Computed values

* an O vacancy near the interface of amorphous SiO2 on amorphous InGaZnO4 (model 2), 0.4 Å into the amorphous SiO2 from interface 1, at a site bonded to 2 In + 1 Si: HSE06 hybrid DFT (remark: one site in one model; shallow levels aren't counted; includes a wider rearrangement of the stack) q(EF = E_VBM), a-InGaZnO4 2 e, most stable charge state when EF lies at the CBM of a-InGaZnO4 0.00 e